Computed values

According to r2SCAN meta-GGA, MnIn (P6/mmm) (+2% uniaxial strain along [11-20], other dimensions held) has a net moment of 1.84 μB/atom.